Simulation summary

rev-vdW-DF2 run on Na8Pd4TeS7 (Pm) finished: volume = 20.8 Å³/atom
r²SCAN+rVV10 run on Ta(AsO3)(TeO3) (P21) finished: volume = 14.5 Å³/atom